First-principles data

RPBE predicts that Ge_2O≡Ge dangling bond near the Ge(001)/HfO₂ interface (0.4 Å into the Ge from interface 2, the lower (001) face of Ge against HfO2, total charge 0, reaction: Ge• + H2O → Ge-OH + H) (remark: one path at one site in one model; the start was held apart, and is no minimum; the released atom ends up bonded, not free; may include a change elsewhere in the stack; more than one step, with one saddle converged; the path dips below its start; not checked against measurements) has an energy barrier from the initial state to the transition state of 0.75 eV.
HSE06 gives an In dangling bond (backed by two As and one O) near the interface of Al2O3 on In-terminated InAs(001) (0.7 Å into the InAs from interface 2, the lower cation-terminated (001) face of InAs against Al2O3, total charge +1, reaction: In-H + H in a bond of the channel → bare In + H2) (remark: one path at one site in one model; not checked against measurements) an energy barrier from the initial state to the transition state of 0.68 eV, a reverse reaction barrier of 1.49 eV and an energy of the final state relative to the initial state of -0.81 eV.
HISS predicts that a regular Al-O bond near the interface of amorphous Al2O3 on monolayer MoS2 (2.1 Å into the amorphous Al2O3 from interface 1, total charge 0, reaction: Al-O + H2 → Al-H + H-O) (remark: one path at one site in one model; may include a change elsewhere in the stack; not checked against measurements) has an energy barrier from the initial state to the transition state of 1.72 eV.
HISS gives a-Al₂O₃/a-SiO₂ interface with a nearby oxygen vacancy (0.5 Å into the amorphous SiO2 from interface 1, total charge 0, reaction: the O vacancy + H2 → 2 H on its cations) (remark: one path at one site in one model; not checked against measurements) an energy barrier from the initial state to the transition state of 2.54 eV, a reverse reaction barrier of 2.98 eV and an energy of the final state relative to the initial state of -0.45 eV.
r2SCAN gives an O vacancy near the interface of La-doped HfO2/SiO2 on Si(001) (1.0 Å into the amorphous HfO2 from interface 2, the first interface of SiO2 with HfO2, total charge 0, reaction: the O vacancy + H2 → 2 H on its cations) (remark: one path at one site in one model; not checked against measurements) an energy barrier from the initial state to the transition state of 0.44 eV, a reverse reaction barrier of 1.09 eV and an energy of the final state relative to the initial state of -0.64 eV.
HISS gives a Ge DB (Si3≡Ge•) near the relaxed-Si₀.₇₅Ge₀.₂₅(001)/SiO₂ interface (0.5 Å into the Si0.75Ge0.25 from interface 2, total charge 0, reaction: Ge• + H2O → Ge-OH + H) (remark: one path at one site in one model; the released atom ends up bonded, not free; not checked against measurements) an energy barrier from the initial state to the transition state of 2.08 eV.
HISS predicts that an O vacancy near the interface of amorphous HfO₂ on single-layer WSe₂ (1.5 Å into the amorphous HfO2 from interface 2, total charge +1, reaction: H in the O vacancy → the vacancy + H on a nearby anion) (remark: one path at one site in one model; may include a change elsewhere in the stack; not checked against measurements) has an energy barrier from the initial state to the transition state of 2.45 eV, a reverse reaction barrier of 0.64 eV and an energy of the final state relative to the initial state of 1.81 eV.
HISS predicts that an O vacancy near the nitrided SiO₂/4H-SiC interface (polar faces) (5.6 Å into the amorphous SiO2 from interface 1, the Si face, (0001), of 4H-SiC against nitrided SiO2, total charge 0, reaction: Si-Si + HF → Si-F + H-Si) (remark: one path at one site in one model; an end point may not be fully relaxed; may include a change elsewhere in the stack; more than one step, with one saddle converged; not checked against measurements) has an energy barrier from the initial state to the transition state of 1.65 eV and a reverse reaction barrier of 4.44 eV.
r2SCAN gives an O dangling bond with one Si back-bond near the SiO₂/Si₀.₅Ge₀.₅(001) interface, with the Si₀.₅Ge₀.₅ strained to Si (5.3 Å into the amorphous SiO2 from interface 1, total charge 0, reaction: O-H → bare O + H on a nearby anion) (remark: one path at one site in one model; not checked against measurements) an energy barrier from the initial state to the transition state of 2.89 eV, a reverse reaction barrier of 0.45 eV and an energy of the final state relative to the initial state of 2.43 eV.
RPBE gives intact Si–O bond near the amorphous HfO₂/amorphous SiO₂ interface (1.3 Å into the amorphous SiO2 from interface 1, total charge 0, reaction: among the atoms of Si-O + HCl, a step that breaks Cl-H and forms O-H and Si-Cl) (remark: one path at one site in one model; a more direct path may be much lower; more than one step, with one saddle converged; not checked against measurements) an energy barrier from the initial state to the transition state of 2.66 eV.
HSE06 predicts that an O vacancy in the interface region of SiO₂ on Si(001), model 3 (0.9 Å into the Si from interface 1, total charge 0, reaction: among the atoms of Si-Si + NH3, a step that breaks N-H and forms Si-H) (remark: one path at one site in one model; a more direct path may be much lower; not checked against measurements) has an energy barrier from the initial state to the transition state of 0.49 eV and a reverse reaction barrier of 0.81 eV.
r2SCAN+rVV10 predicts that a Ge DB backed by three Ge atoms near the Ge(110)/GeO₂ interface (0.9 Å into the Ge from interface 1, total charge 0, reaction: Ge• + H2 → Ge-H + H) (remark: one path at one site in one model; the released atom ends up bonded, not free; may include a change elsewhere in the stack; not checked against measurements) has an energy barrier from the initial state to the transition state of 0.77 eV, a reverse reaction barrier of 0.64 eV and an energy of the final state relative to the initial state of 0.12 eV.
r2SCAN predicts that an O vacancy close to the SiO₂/Al₀.₂₅Ga₀.₇₅N interface for the two polar orientations of Al₀.₂₅Ga₀.₇₅N (3.0 Å into the amorphous SiO2 from interface 1, the metal face, (0001), of Al0.25Ga0.75N against SiO2, total charge 0, reaction: Si-Si + a free H atom → Si• + H-Si, or a bridge of H) (remark: one path at one site in one model; not checked against measurements) has an energy barrier from the initial state to the transition state of 0.16 eV, a reverse reaction barrier of 0.84 eV and an energy of the final state relative to the initial state of -0.69 eV.
r2SCAN gives an interface-adjacent O vacancy in the Al₂O₃/4H-SiC(0001) heterostructure (0.8 Å into the amorphous Al2O3 from interface 1, the Si face, (0001), of 4H-SiC against Al2O3, total charge +2, reaction: H in the O vacancy + H on a nearby anion → the vacancy + H2) (remark: one path at one site in one model; not checked against measurements) an energy barrier from the initial state to the transition state of 0.71 eV, a reverse reaction barrier of 0.30 eV and an energy of the final state relative to the initial state of 0.41 eV.
HISS gives a threefold As with two Ga and one As neighbour, carrying a dangling bond, near the interface of Al₂O₃ on As-terminated GaAs(001) (1.2 Å into the GaAs from interface 1, the upper As-terminated (001) face of GaAs against Al2O3, total charge 0, reaction: As-H → bare As + H on a nearby anion) (remark: one path at one site in one model; not checked against measurements) an energy barrier from the initial state to the transition state of 1.84 eV, a reverse reaction barrier of 1.28 eV and an energy of the final state relative to the initial state of 0.56 eV.
HISS predicts that a Si dangling bond (Si₂Ge back-bonds) near the interface of HfO₂/SiO₂ with Si₀.₇₅Ge₀.₂₅(001) strained to the Si lattice (0.4 Å into the Si0.75Ge0.25 from interface 1, the upper (001) face of Si0.75Ge0.25 against SiO2, total charge 0, reaction: Si• + NH3 → Si-NH2 + H) (remark: one path at one site in one model; the bonds that change differ from those named; the released atom ends up bonded, not free; not checked against measurements) has an energy barrier from the initial state to the transition state of 1.55 eV.
HISS gives Si_2O≡Si dangling bond near the Si(001)/HfO₂ interface (0.4 Å into the Si from interface 1, the upper (001) face of Si against HfO2, total charge 0, reaction: Si-H + H2O → Si-OH + H2) (remark: one path at one site in one model; the reactants have a lower arrangement; the start differs between HSE06 and r2SCAN; not checked against measurements) an energy barrier from the initial state to the transition state of 1.67 eV and an energy of the final state relative to the initial state of -0.50 eV.
r2SCAN gives an N vacancy near the heterointerface of Al₀.₂₅Ga₀.₇₅N grown pseudomorphically on GaN(0001) (0.9 Å into the GaN from interface 2, the N face, (000-1), of GaN against Al0.25Ga0.75N, total charge +2, reaction: H in the N vacancy → the vacancy + H on a nearby anion) (remark: one path at one site in one model; not checked against measurements) an energy barrier from the initial state to the transition state of 2.21 eV, a reverse reaction barrier of 0.76 eV and an energy of the final state relative to the initial state of 1.45 eV.
r2SCAN gives intact Si–O bond near the amorphous La₂O₃/amorphous SiO₂ interface (2.7 Å into the amorphous SiO2 from interface 1, total charge 0, reaction: Si-O + HCl → Si-Cl + H-O) (remark: one path at one site in one model; not checked against measurements) an energy barrier from the initial state to the transition state of 2.96 eV, a reverse reaction barrier of 3.48 eV and an energy of the final state relative to the initial state of -0.52 eV.
r2SCAN+rVV10 gives an N dangling bond (backed by two Si) near the interface of Si₃N₄ on the polar faces of GaN (3.3 Å into the amorphous Si3N4 from interface 1, the Ga face, (0001), of GaN against Si3N4, total charge 0, reaction: N• + H2 → N-H + H) (remark: one path at one site in one model; not checked against measurements) an energy barrier from the initial state to the transition state of 0.19 eV, a reverse reaction barrier of 0.70 eV and an energy of the final state relative to the initial state of -0.51 eV.
HSE06 gives an O vacancy close to the SiO₂/GaN interface for the two polar orientations of GaN (1.2 Å into the amorphous SiO2 from interface 1, the Ga face, (0001), of GaN against SiO2, total charge 0, reaction: the O vacancy + H2 → 2 H on its cations) (remark: one path at one site in one model; not checked against measurements) an energy barrier from the initial state to the transition state of 1.57 eV, a reverse reaction barrier of 2.53 eV and an energy of the final state relative to the initial state of -0.95 eV.
HISS predicts that a regular As-As bond near the Al₂O₃/As-terminated In₀.₅Ga₀.₅As(001) interface (1.2 Å into the In0.5Ga0.5As from interface 1, the upper As-terminated (001) face of In0.5Ga0.5As against Al2O3, total charge 0, reaction: among the atoms of As-As + HCl, a step that breaks As-As and As-H and forms As-As and As-H) (remark: one path at one site in one model; a more direct path may be much lower; not checked against measurements) has an energy barrier from the initial state to the transition state of 1.88 eV and a reverse reaction barrier of 2.71 eV.
HSE06 predicts that a regular Si-Si bond near the interface of Si4O5N2 on Si(001) (1.0 Å into the Si from interface 1, total charge 0, reaction: Si-Si + H2S → Si-SH + H-Si) (remark: one path at one site in one model; not checked against measurements) has an energy barrier from the initial state to the transition state of 1.79 eV, a reverse reaction barrier of 1.09 eV and an energy of the final state relative to the initial state of 0.71 eV.
r2SCAN predicts that intact Si–O bond near the amorphous Hf₀.₅Zr₀.₅O₂/amorphous SiO₂ interface (1.5 Å into the amorphous SiO2 from interface 1, total charge 0, reaction: Si-O + H2 → Si-H + H-O) (remark: one path at one site in one model; not checked against measurements) has an energy barrier from the initial state to the transition state of 0.74 eV, a reverse reaction barrier of 0.84 eV and an energy of the final state relative to the initial state of -0.10 eV.